When a single tin atom on the (10-10) face of ruthenium is calculated with transition-state theory on RPBE with PBEsol's prefactor (remark: the same calculation in r2SCAN+rVV10 missed its lab check on barriers; the program warned about an electronic state; the slab's magnetism may be an artefact), the site-to-site jump frequency per path along the easiest direction at 25 °C is 2.9e+08 s⁻¹, the site-to-site jump frequency per path along the easiest direction at 100 °C is 1.9e+09 s⁻¹, the site-to-site jump frequency per path along the easiest direction at 250 °C is 1.5e+10 s⁻¹ and the site-to-site jump frequency per path along the easiest direction at 400 °C is 5e+10 s⁻¹.

When HI* → H* + I*, RhAl(110), Al/Rh-terminated, 7.9 P·nm⁻² pre-adsorbed (slab cell with a surface area of 1.01 nm²) is calculated with harmonic transition-state theory on optB88-vdW//rev-vdW-DF2 (remark: the same calculation in rev-vdW-DF2 missed its lab check on clean surfaces' barriers; the surface itself rearranges; the layer rearranges into a lower form than its reference; the layer has a lower arrangement that the search missed; the search may have missed a lower arrangement of the layer; the products may have a lower form, or attract; no saddle, as the path falls straight to the products; may be too fast, as any rise to the separated fragments isn't counted; a reactant or product has no intact minimum), the log10 of the reverse reaction rate per site in s⁻¹ at unit coverages and 300 °C is 9.0.

We ran LAK on r2SCAN geometries on an O atom (bonded to 2 Ga and 2 Zn; 2.94 Å from the defect) at an O vacancy (charge 0; the missing O was bonded to 1 In, 2 Ga and 1 Zn; nearest metals Ga at 1.5 Å, Zn at 1.8 Å, In at 2.3 Å, Ga at 2.8 Å and Zn at 3.1 Å) in amorphous In-Ga-Zn-O (In:Ga:Zn = 1:4:1) (remark: such values missed their lab check; a learned potential made the glass) and found that its NQCC C_Q for ¹⁷O is 4.36 MHz.

When the reaction Al(CH3CH(CH2)CH3)3Br* + ZrBr3* → Al(CH3CH(CH2)CH3)2Br* + Zr(CH3CH(CH2)CH3)Br3* on Al-terminated D023-ZrAl3(110) is calculated with harmonic transition-state theory on rev-vdW-DF2 (remark: this method missed its lab check on barriers), the lg(kf/s⁻¹) at 200 °C, site-normalised, unit coverages is 4.9, the lg(kf/s⁻¹) at 300 °C, site-normalised, unit coverages is 6.2, the lg(kf/s⁻¹) at 400 °C, site-normalised, unit coverages is 7.1 and the log10 of the reverse reaction rate per site in s⁻¹ at unit coverages and 300 °C is -0.9.

We ran HSE06+D3(BJ)//r2SCAN+rVV10 on a single Bi adatom on the bare wurtzite ZnO(10-10) surface (prior to any reaction with the substrate) (remark: the same calculation in r2SCAN+rVV10 missed its lab check) and found that its adsorption energy relative to the isolated gas-phase atom (positive = exothermic) is 1.68 eV.

When an ordered monolayer of C6H6O (R-OH → RO* + H*, R = phenyl, H* on a surface anion) on unpassivated (110) face of rutile-structured SnO2 (molecules packed at 3.11 per nm², 2 to a cell) is calculated with optB88-vdW on rev-vdW-DF2 geometries (remark: not checked against measurements; sensitive to the slab's thickness), the energy change per molecule on reaction of the gas with the uncoated surface (negative if energy is released) is -2.19 eV.

We ran optB88-vdW//rev-vdW-DF2 on the fragmentation of adsorbed Ti(CH3)Cl3 into adsorbed Ti(CH2)Cl3 and one hydrogen adatom on the Si-terminated (111) face of C54 TiSi2 precovered with chlorine at an areal density of 10.3 atoms/nm² (slab cell with a surface area of 1.36 nm²) (remark: the same calculation in rev-vdW-DF2 missed its lab check on clean surfaces' barriers; the layer has a lower arrangement that the search missed; the surface itself rearranges; counts from the reactant's rearranged layer; the top may be too high, as its layer is in a higher form than the reactant's; may include a further rebuilding of the surface; the clean surface was searched harder than the layer; it binds differently on the clean surface) and found that its difference in gas-referenced transition-state energy between the covered and clean surfaces (covered − clean) is 1.32 eV.

When the aqueous cleavage of the Si-O bond of SiF3-OSi(OH)3 (a cluster model of SiO2) by H3PO4 (2 further explicit waters, etchant at 1 mol/L, an alternative to the lowest path found, associative path) is calculated with ωB97M-V/C-PCM//B3LYP-D4 (remark: this method missed its lab check), the Gibbs free energy barrier at 25 °C (largest rise from the reactants or any preceding minimum) is 67.5 kJ mol⁻¹.

When a manganese–hydrogen defect pair (Mn_Ga–H_i) in wurtzite GaN (q = +1, S = 2, approx. Cs point group) is calculated with DFT-HSE06, the total gallium spin population is 0.08 electrons, the total hydrogen spin population is 0.08 electrons, the total manganese spin population is 3.71 electrons and the total nitrogen spin population is 0.13 electrons.

We ran DFT-HSE06 on Ge_Al at an interfacial Al dangling bond with three N back-bonds in Si3N4 on the polar faces of Al0.25Ga0.75N (in the Al0.25Ga0.75N layer, 0.7 Å from its metal-polar (0001) boundary with Si3N4 (interface 1)) (remark: one site in one model; this method missed its lab check) and found that its A_iso(69Ga) of the atom with the highest spin population, q = -1 is 3103.8 MHz.

We ran rev-vdW-DF2 on N(CH3)2 on η2-CuAl(001) with mixed Al/Cu termination (cell axes ordered b < c < a) and found that its shortest adsorbate-to-substrate N–Al bond distance is 2.09 Å, its C-H bond length of the adsorbed species is 1.10 Å and its C-N bond length of the adsorbed species is 1.48 Å.

We ran HSE06 + one-dimensional multiphonon theory on a mercury substitutional on titanium (Hg_Ti) in tetragonal O3SrTi (space group I4/mcm, no. 140) (total magnetic moment 1 μB for q = +1 and 0 μB for q = 0, metastable configuration at q = +1) (remark: one charge is never the lowest (negative U); depends on the cell's size; may include a distortion of the host itself; from an extrapolated curve; such values missed their lab check badly, and real capture can be far faster) and found that its direct non-radiative multiphonon capture cross-section for holes at 300 K, defect initially in charge state 0 is 2.7e-15 cm², its direct non-radiative multiphonon capture cross-section for holes at 150 K, defect initially in charge state 0 is 4.1e-15 cm², its direct non-radiative multiphonon capture cross-section for holes at 450 K, defect initially in charge state 0 is 2.1e-15 cm², its hole capture coefficient Cp at 300 K by direct multiphonon capture, initial charge state 0 is 1.8e-08 cm³/s and its activation energy of the hole capture cross section near 300 K for charge state 0 is -0.02 eV.

We ran r2SCAN+rVV10 on the band of the Al-C stretch of CH3 bonded to Al and Mo (mixed with the Mo-C stretch of CH3 bonded to Al and Mo; one mode per cell) at the reacting site after the step AlMe3 → AlMe2* + Me* on bare molybdenum (110) substrate (1.1 nm² per periodic cell) (remark: the product may have lower forms) and found that its average bond length for the stretching mode is 2.097 Å and its Cartesian spring constant between the bonded atoms along the internuclear axis is 4.7 eV/Å².

We ran DFT-HSE06 on C on Si's site next to Mg on Si's site in 4H-SiC (space group P63mc) (4H polytype, charge +1, spin 3/2, on the hexagonal site of Si and the quasi-cubic site of Si, about Cs symmetry, nucleus: C with 3 C at 1.42 to 1.55 Å, part of the defect, 2.71 Å from the atom with the most spin) and found that its principal ¹³C hyperfine coupling constant of smallest magnitude is -0.02 MHz, its intermediate-magnitude principal value of the ¹³C hyperfine tensor is 2.73 MHz, its principal ¹³C hyperfine coupling constant of largest magnitude is 3.20 MHz and its core-polarization contribution to the ¹³C isotropic hyperfine coupling constant is 1.63 MHz.

We ran HSE06 on r2SCAN geometries on α-Ga2O3 (R-3c) with Al at 6.25% of the Ga positions and a dopant density of 2.6 × 10²¹ /cm³ (neutral dopants arranged periodically, fixed undoped r2SCAN cell, without spin-orbit interaction) (remark: not checked against measurements) and found that its ΔEV on doping (host-core aligned) is 0.020 eV, its fraction of spectral weight preserved at the valence band edge is 98 %, its Al-projected weight of the valence-band edge is 0.1 %, its CBM energy of the doped crystal relative to the pristine CBM, after alignment at the host cores is 0.079 eV, its retained spectral weight at the conduction band minimum (CBM) is 99 % and its fraction of the conduction band edge state on aluminum is 1.4 %.

We ran transition-state theory on r2SCAN+rVV10 on the reaction B(CH3)3(g) → B(CH3)2* + CH3* (dissociative adsorption) at two neighbouring top atoms (bare C and bare C) on otherwise H-covered diamond(111) (0.88 nm² cell) (remark: this method missed its lab check on barriers; a spin crossing wasn't calculated; a structure isn't fully relaxed; its electronic state is in doubt) and found that its log rate (base 10, s⁻¹ per free site) with the gas at 1 Torr as the initial state, at 700 °C is -1.5, its log rate (base 10, s⁻¹ per free site) with the gas at 1 Torr as the initial state, at 900 °C is -1.3 and its log rate (base 10, s⁻¹ per free site) with the gas at 1 Torr as the initial state, at 1100 °C is -1.2.

We ran r2SCAN on HSE06 geometries on a carbon–gallium defect pair (C_Al–Ga_Al) in alpha-Al2O3 (space group R-3c, no. 167) (charge 0, spin 1/2, about C1 symmetry, nucleus: O with 1 C at 1.39 Å and 3 Al at 1.97 to 2.18 Å, 1.39 Å from the atom with the most spin) (remark: this charge is never the stable one) and found that its ¹⁷O nuclear quadrupole coupling e²Qq/h is -9.12 MHz and its net spin within the atom's Voronoi cell is 0.064 electrons.

We ran DFT-r2SCAN on AlP (F-43m) with C on 6.25% of the P sites (1.5×10²¹ cm⁻³) (periodic array of neutral dopants, at the undoped r2SCAN lattice, no spin-orbit coupling) (remark: not checked against measurements) and found that its doped-to-undoped band velocity ratio at the Fermi surface, corrected for supercell band folding is 0.98, its Fermi-surface spectral weight of the unfolded band is 96 %, its C contribution to the band at the Fermi level is 3.1 % and its percentage contribution of the replaced atom to the undoped band at the Fermi level is 5.2 %.

We ran RPBE//rev-vdW-DF2 on atomic N adsorbed on Al/Ru-terminated RuAl(110) (remark: the same calculation in rev-vdW-DF2 missed its lab check) and found that its ΔE_form (ref. NH3(g) and H2(g)) is 0.34 eV.

We ran LAK on r2SCAN geometries on an In atom (with a share of the trapped electrons; neighbours O at 2.07, 2.20, 2.24 and 2.31 Å; H at 2.30 Å; nearest metal In at 2.80 Å; 1.95 Å from the defect) at an O vacancy with one H 2.3 Å away (charge -1; as H on metal; the missing O was bonded to 3 In and 1 Ga; the metals nearest to the vacant site are In at 1.9 Å, In at 1.9 Å, Ga at 2.1 Å, In at 2.6 Å and Ga at 3.6 Å) in amorphous InGaZnO4 (remark: such values missed their lab check, which had only other elements; a learned potential made the glass; it may ionize in a larger cell; metals trap two of the electrons, and in HSE06 such forms are almost never as stable as charge +1) and found that its quadrupole coupling constant C_Q of ¹¹⁵In is -291 MHz and its electric field gradient asymmetry parameter is 0.24.

When a hafnium–lithium defect pair (Hf_Ga–Li_Ga) in monoclinic Ga2O3 (charge +1, spin 1, on the Ga site with 4 O at a mean 1.84 Å and the Ga site with 6 O at a mean 2.00 Å, about C1 symmetry) is calculated with DFT-HSE06, the total gallium spin population is -0.04 electrons, the total hafnium spin population is 0.00 electrons, the total lithium spin population is 0.00 electrons and the total oxygen spin population is 2.04 electrons.

When a tungsten substitutional on boron (W_B) in Al7BN8 (space group Cm, no. 8) (chemically ordered alloy, elemental reservoirs (Δμi = 0 for all species)) is calculated with rev-vdW-DF2 with HSE06 band edges (remark: not checked against measurements), the defect formation energy at mid-gap is 2.67 eV and the energetically most favorable charge state, Fermi level halfway between VBM and CBM is 1 e.

We ran ωB97M-V/SMD//B3LYP-D4 on the first intermediate in the aqueous cleavage of the Si-N bond of Si(NHSiH3)2F-NHSiH3 (a cluster model of silicon nitride) by water (helped by acetic acid) (3 further explicit waters, etchant at 1 mol/L, associative path; at this point: adduct) and found that its Wiberg bond order between the central Si and the leaving N is 0.72, its charge of the central Si in Knizia's intrinsic atomic orbital scheme is 1.77 e, its intrinsic atomic orbital (IAO) charge of the departing nitrogen is -1.16 e and its Wiberg bond index (WBI) for the new Si-O bond is 0.39.

When a short-circuit capacitor model of (001) Hf0.5Zr0.5O2 in the monoclinic P21/c structure, contacted on both sides by TiN(111) with N termination (8 cation planes thick, ordered alloy, clamped to the polar phase's lattice, twofold axis a along the polar phase's long axis, rock-salt TiN strained to fit the film, abrupt single-domain model) is calculated with LDA on r2SCAN+rVV10 geometries (remark: not checked against measurements; an electrode reconstructed), the magnitude of the normal component of the electric field within the film is 0.6 MV/cm.

When an O atom (bonded to 1 Al at 1.80 Å and 2 Hf at 2.08 to 2.24 Å; 2.4 Å from the defect's centre; 0.8 Å into the amorphous HfO2 from the interface) at interstitial H (charge -1; 0.2 Å into the amorphous HfO2 from the interface) in a stack of amorphous HfO2 on amorphous Al2O3 is calculated with HSE06 ΔSCF (remark: atoms' shifts narrowly missed their lab check; one small model of the interface; includes a wider rearrangement of the stack), the XPS binding-energy shift of O 1s from the same atom's defect-free value is -0.18 eV.

When layered hexagonal (held flat) ZnS with Mg on 50% of the cation sites (stress-free, one quasi-random Zn24Mg24S48 cell) is calculated with DFT-PBEsol (remark: not checked against measurements), the cell length a is 4.120 Å and the cell parameter c is 5.430 Å.

We ran r2SCAN+rVV10 on P42/nmc tetragonal Hf0.5Zr0.5O2:(La,Cl), La on 6.25% of cation sites, Cl on 3.12% of anion sites (unstressed, disorder represented by a single Hf15Zr15La2O62Cl2 quasirandom cell) (remark: this method missed its lab check; the tetragonal cell is distorted, and is tetragonal only on average) and found that its mean static relative permittivity at constant strain is 31.4, its lowest principal static dielectric constant at constant strain is 23.4, its intermediate principal low-frequency dielectric constant at constant strain, ionic plus electronic is 28.7 and its maximum principal value of the clamped static dielectric tensor (constant strain) is 42.0.

We ran DFT-r2SCAN on a Ga atom (bonded to 4 O; 3.81 Å from the defect) at an O vacancy holding one H (charge +1; as H on metal; the missing O was bonded to 2 Ga and 1 Zn; nearest metals Ga at 2.1 Å, Zn at 2.4 Å, Ga at 2.5 Å, Ga at 2.6 Å and Zn at 3.2 Å) in amorphous oxide of Ga and Zn in the atomic ratio 2:1 (remark: not checked against measurements; a learned potential made the glass; without the cell's charged background, about 0.2 eV higher per unit of positive charge; with the core hole its sign may differ) and found that its initial-state contribution to the Ga 1s binding energy shift from the average over Ga atoms in the defect-free film is 0.00 eV and its defect-induced initial-state shift in the Ga 1s binding energy of the same atom is 0.05 eV.

We ran a mean-field microkinetic model on r2SCAN+rVV10//rev-vdW-DF2 (worse than guessing on published processes) on thermal ALD of MoSi2 on Si-terminated tetragonal MoSi2(112) from Mo(N(CH3)2)4, then SiH3CH3 (doses: 10 Pa for 2 s then 100 Pa for 10 s, with 5 s purges) (remark: this model missed its lab check; growth from the precursor alone may be false; the model has no sink for the precursor's carbon, so any that stays limits growth; saturation is unsure, as dense layers rebuild the surface; unlimited, CVD-like growth from an endless supply of gas, with solid C favoured) and found that its net Mo GPC at 300 °C is 8.8 atoms/nm² and its net Si GPC at 300 °C is 18 atoms/nm².

When the reaction N-Zr(NH2)(NMe2)2* + NH3 → N-Zr(NH2)2(NMe2)* + HNMe2 (co-reactant's ligand exchange; following N-H* + Zr(NMe2)4 → N-Zr(NMe2)3* + HNMe2 and then N-Zr(NMe2)3* + NH3 → N-Zr(NH2)(NMe2)2* + HNMe2; the grafted Zr is bonded to one NH and one NH2 of the surface) on (0001) face of β-Si3N4 bearing 6.0 NH2 and 6.0 NH per 100 Å² (A_cell = 1.50 nm²) is calculated with HSE06-D3(BJ)//r2SCAN+rVV10 with a CCSD(T) cluster correction (remark: r2SCAN+rVV10 missed its lab check on barriers), the Ea (from the adsorbed state) is 0.97 eV, the ΔE‡ relative to separated reactants is 0.43 eV, the activation barrier for the reverse reaction, starting from the adsorbed products is 0.85 eV and the effective barrier with desorption included (largest climb from any state to a later one along the reaction path) is 1.00 eV.

When Sn(NMe2)4 adsorbed on a free monolayer of WS2 (molecular adsorption, coverage 0.72 nm⁻²) is calculated with r2SCAN+rVV10 (remark: not checked against measurements), the energy of adsorption, negative when adsorption is favorable is -0.73 eV.

We ran HSE06 at r2SCAN's lattice on a carbon–hydrogen defect pair (C_As–H_i) in zinc-blende AsB (charge -1, C3v symmetry, local vibrational mode: the 3rd highest of 7 found about its light atoms, 2-fold degenerate) (remark: further local modes may be missing) and found that its harmonic frequency calculated in the 64-atom host supercell with one k-point is 902 cm^-1.